Computed values

crystal & symmetry & case & method & remark & result \\
\hline
InPt$_{5}$Si (112) surface & P4/mmm, no. 123 & - & r²SCAN & - & E$_{vac}$ − E$_{F}$ 5.14 eV \\
double perovskite ScBa$_{2}$SbO$_{6}$ & - & gap: HSE06 & the Bethe-Salpeter equation (on r2SCAN's bands) & - & lowest singlet exciton binding energy from the Bethe–Salpeter equation 0.478 eV; E(S$_{1}$) − E(T$_{1}$) 173.8 meV \\
perovskite NiLiH$_{3}$ & - & - & r²SCAN & the magnetic order is undecided & net magnetization 0.00 μB/atom \\
TaLiF$_{6}$ & Fm-3m, no. 225 & - & GGA-PBEsol & - & formation energy per atom -3.25 eV atom⁻¹ \\